MgRuGe (space group P4/nmm) / PBE / density: 6.23 g/cm³ / energy above competing phases: -91 meV/atom / cohesive energy: 4.33 eV/atom / states at Fermi level: 0.33 per eV per atom
CsYV2O7 (space group R3m) / r2SCAN / calculated band gap: 3.34 eV
orthorhombic PdSiS (space group Pca2_1) / r2SCAN / density: 5.61 g/cm³ / energy above competing phases: 154 meV/atom / cohesive energy: 4.47 eV/atom
KNaO (space group P4/nmm) / HSE06 / calculated band gap: 3.77 eV